DFT results

We ran ωB97X-D3(BJ) on gaseous TeMe(NiPr2)⁺ (doublet, cation of: (diisopropylamido)(methyl)tellurium) (remark: the ion is at best metastable) and found that its Hirshfeld atomic charge of Te is 0.51 e, its methyl ligand charge (Hirshfeld) is 0.11 e, its Hirshfeld charge on the diisopropylamide ligand is 0.39 e, its Hirshfeld atomic spin population of tellurium is 0.46, its Hirshfeld spin population of the methyl group is 0.03 and its Hirshfeld spin population on the N(iPr)2 ligand is 0.51.
We ran ωB97X-D3(BJ) on gaseous TeH(NiPr2) (name: (diisopropylamido)hydridotellurium) and found that its Hirshfeld atomic charge of Te is 0.13 e, its net Hirshfeld charge on the single-atom hydrogen ligand of the central tellurium is -0.02 e and its Hirshfeld charge on the diisopropylamide ligand is -0.11 e.
We ran ωB97X-D3(BJ) on gaseous TeCl(NEt2)⁺ (doublet, cation of: chloro(diethylamido)tellurium) (remark: the ion is at best metastable) and found that its Hirshfeld atomic charge of Te is 0.59 e, its Hirshfeld atomic charge of Cl is 0.01 e, its net Hirshfeld charge on the diethylamide ligand is 0.41 e, its Hirshfeld atomic spin population of tellurium is 0.43, its Hirshfeld atomic spin population of chlorine is 0.05 and its Hirshfeld spin population on the NEt2 ligand is 0.52.